When AuAg2Sb4 [C2/m] is calculated with DFT (LDA) (remark: without LO-TO splitting), the ω_max(Γ) is 168 cm^-1.